Calculated properties

Calculations on holes in BaYAgSe3 in Cmcm with HSE06 + spin-orbit coupling yield a S at carrier concentration 1e+18 cm⁻³ and T = 600 K of 549 μV K⁻¹, a S at carrier concentration 1e+19 cm⁻³ and T = 600 K of 355 μV K⁻¹, a S at carrier concentration 1e+20 cm⁻³ and T = 600 K of 185 μV K⁻¹ and a S at carrier concentration 1e+21 cm⁻³ and T = 600 K of 64 μV K⁻¹. Calculations on Ag3(AsF6)F6 in P-1 with r2SCAN meta-GGA yield a nearest-neighbour bond length d(As–F) of 1.72 angstrom and a nearest-neighbour bond length d(Ag–F) of 1.92 angstrom.